Calculations on a neutral Mo antisite on the Zr site in Zr2MoGe6 (C222, orthorhombic) (36-atom supercell) with HSE yield an electronic DOS in a window of about ±0.4 eV centered on the Fermi energy of 0.278 states/eV per atom.
With GGA-PBEsol, we obtain for a substitutional Li impurity at the Cu site (site 1 of 2) in Ag3Cu4 (R3, rhombohedral) (dopant: Li, 25%) an electronic DOS in a window of about ±0.4 eV centered on the Fermi energy of 0.277 states/eV per atom.
With r²SCAN, we obtain for a neutral Pd vacancy in BaPdP (P-6m2, hexagonal) (24-atom supercell) (remark: doubtful) an electronic DOS in a window of about ±0.4 eV centered on the Fermi energy of 0.588 states/eV per atom.
With r²SCAN-L, we obtain for a substitutional Te impurity at the W site in tungsten diarsenide (WAs2) (C2/m, monoclinic) (substitution level 1/12) an electronic DOS in a window of about ±0.4 eV centered on the Fermi energy of 0.399 states/eV per atom.
Calculations on a neutral Co vacancy in Sc4CoPd2Zn (R-3m, rhombohedral) (32-atom supercell) with r²SCAN+rVV10 yield an electronic DOS in a window of about ±0.4 eV centered on the Fermi energy of 0.644 states/eV per atom.
Calculations on a substitutional Ta impurity at the Nb site (site 3 of 3) in Nb3WV2C6 (Pm, monoclinic) (substitution level 1/6) with GGA-PBEsol yield an electronic DOS in a window of about ±0.4 eV centered on the Fermi energy of 0.438 states/eV per atom.
With HSE, we obtain for a neutral In vacancy (site 1 of 4) in In7As2Sb5 (C2/m, monoclinic) (42-atom supercell) an electronic DOS in a window of about ±0.4 eV centered on the Fermi energy of 0.333 states/eV per atom.
With DFT-LDA, we obtain for SrMg5 (P6/mmm, hexagonal) an electronic DOS in a window of about ±0.4 eV centered on the Fermi energy of 0.607 states/eV per atom.
Calculations on a neutral Mg antisite on the Cd site in ordered Mg0.5Cd0.5Te (C2/m, monoclinic) (48-atom supercell) with GGA-PBEsol (remark: doubtful: the average over energy may be far from the value at the Fermi level itself, and can even change the other way) yield an electronic DOS in a window of about ±0.4 eV centered on the Fermi energy of 0.315 states/eV per atom.
With HSE, we obtain for Mg substituting for Ni in SrNiO3 (Pm-3m) (1 in 8) (remark: doubtful) an electronic DOS in a window of about ±0.4 eV centered on the Fermi energy of 0.292 states/eV per atom, a spin polarization ratio near the Fermi energy of 23.20 %, a total spin moment m_s of the cell of 1.84 μB and a largest single-site spin moment (m_max) of 1.099 μB.
Calculations on a neutral Bi vacancy (9-fold site) in Ba7Bi3O2 (I4/mmm) (24-atom cell) with r²SCAN yield an electronic DOS in a window of about ±0.4 eV centered on the Fermi energy of 0.586 states/eV per atom.
With r²SCAN, we obtain for a substitutional Hf impurity at the Nb site (8-fold site) in Nb5W4 (I4/mmm, tetragonal) (substitution level 1/15) an electronic DOS in a window of about ±0.4 eV centered on the Fermi energy of 0.827 states/eV per atom.